surface-bound AlClF on aluminum-terminated Al3Ti(110); rev-vdW-DF2; shortest bond from adsorbate Al to surface Ti 2.62 Å; shortest bond from adsorbate Al to surface Al 2.78 Å; shortest bond from adsorbate F to surface Al 1.92 Å; Al-Cl bond length within the adsorbate 2.14 Å; Al-F bond length within the adsorbate 1.84 Å
AlH3(N(CH3)3) adsorbed on Al-terminated γ-TiAl(110); rev-vdW-DF2; shortest bond from adsorbate Al to surface Ti 2.66 Å; shortest bond from adsorbate Al to surface Al 2.75 Å; shortest bond from adsorbate H to surface Ti 1.86 Å; shortest bond from adsorbate H to surface Al 1.82 Å; Al-N bond length within the adsorbate 2.08 Å; C-N bond length within the adsorbate 1.49 Å